Computed values

[r2SCAN+rVV10] a-Ge15Se75Te10 (remark: a learned potential made the glass): harmonic vibrational heat capacity per unit mass at 500 K = 0.295 J/(g K), harmonic vibrational heat capacity per unit mass at 600 K = 0.297 J/(g K)
[r2SCAN+rVV10] amorphous In55Sn45 oxide (remark: a learned potential made the glass): dens. = 6.71 g cm⁻³
[r2SCAN+rVV10] a-La0.54Zr0.46O1.73 (remark: a learned potential made the glass): mass density ρm = 5.904 g cm⁻³, E = 101.649 GPa, mean number of nearest neighbours around a cation = 6.577, average distance between bonded atoms = 2.328 Å, energy of formation from the elements = -3.723 eV per atom
[r2SCAN+rVV10] amorphous Si48Se52 (remark: a learned potential made the glass): harmonic vibrational heat capacity per unit mass at 500 K = 0.433 J/(g K), harmonic vibrational heat capacity per unit mass at 600 K = 0.440 J/(g K)